VSnO4 (#109) by AM05 => largest on-site spin moment 0.961 μ_B, formation energy referenced to the P42/mnm phases of VO2 and SnO2 77.64 meV per atom
MoSTe (#160), freestanding sheet, 1-layer by PBE+D3(BJ) (remark: doubtful) => ionization potential (IP) 4.46 eV
MoB2 (P63/mmc), (10-10) surface, 10.1 Å film by DFT-PBEsol => surface energy 3.08 J/m^2
La4MgZn3 (Im-3m) by DFT (r2SCAN) => density of states N(E) averaged over approximately E_F ± 0.4 eV 0.939 states/eV per atom, Voigt–Reuss–Hill shear modulus 24.79 GPa, modulus of elasticity (Hill average) 62.64 GPa, highest Gamma-point phonon wavenumber of the calculated cell 226.2 1/cm, formation energy referenced to the Pm-3m phases of LaZn and LaMg 25.26 meV per atom, Poisson's ratio from the Hill-averaged bulk and shear moduli 0.263
PtNiAl3, thin film exposing the (11-20) face, roughly 8 angstroms thick by DFT-PBE => density of states N(E) averaged over approximately E_F ± 0.2 eV 0.348 states/eV per atom
gamma-HMnO2 (P21/c), neutral H vacancy, 32-atom cell by DFT-PBEsol (remark: doubtful) => cell spin magnetic moment 0.121 μ_B, largest on-site spin moment 2.950 μ_B
CdI2-type platinum(IV) selenide, freestanding sheet, 2-layer-thick film by DFT (LDA) => ionization potential (IP) 5.05 eV
RbO3Br (#160) by DFT (r2SCAN) => a-axis lattice constant 6.204 Å, c 8.091 Å, density 3.942 g/cm^3, ⟨d_NN⟩ 1.944 Å, shortest interatomic contact 1.664 Å; vs experiment: a = 6.218, c = 8.099 Å